Q: What does r2SCAN give for Au3 Pt1 Th2 (No. 187) (fixed Th2CoAu3 cell)?
A: The average nearest-neighbor distance is 2.852 Å and the average distance from the Pt site to its 3 nearest neighbors is 2.685 Å.

Task: estimate the r2SCAN result for O13 Pb4 Sb2 Zr2 (No. 44) (-3.6% [100] uniaxial strain, lateral dimensions fixed).
Answer: average nearest-neighbor distance 2.066 Å, shortest O nearest-neighbour distance 1.953 Å and longest O bond length in the first coordination shell 2.314 Å

Q: What does PBEsol give for beta-tungsten diphosphide ([100]–[010] shear strain: +2.25%)?
A: The average nearest-neighbor distance is 2.260 Å, the shortest P nearest-neighbour distance is 2.160 Å and the longest P bond length in the first coordination shell is 2.160 Å.

Q: What does PBE+D3(BJ) give for Nb1 S1 Te1 (No. 164) (fixed MoSTe cell)?
A: The average nearest-neighbor distance is 2.625 Å and the average distance from the Nb site to its 6 nearest neighbors is 2.626 Å.

Task: estimate the PBEsol result for Hf1 O4 V1 (No. 7) (ε_biax = +2% in the (001) plane, all other strains zero).
Answer: average nearest-neighbor distance 1.919 Å, shortest V nearest-neighbour distance 1.834 Å and longest V bond length in the first coordination shell 2.303 Å

Task: estimate the LDA result for B2 Cr1 W1 (No. 38) (fixed NbWB2 cell).
Answer: average nearest-neighbor distance 2.091 Å and average distance from the Cr site to its 7 nearest neighbors 2.350 Å

Q: What does PBEsol give for Ba1 Ca1 Nb2 O6 (No. 47) (fixed BaCaTi2O6 cell)?
A: The average nearest-neighbor distance is 2.120 Å and the average distance from the Nb site to its 6 nearest neighbors is 1.967 Å.

Q: What does PBE give for CuAu-ordered GaAlN2 (+3% [001] uniaxial strain, lateral dimensions fixed)?
A: The average nearest-neighbor distance is 1.942 Å, the shortest Ga nearest-neighbour distance is 1.989 Å and the longest Ga bond length in the first coordination shell is 1.989 Å.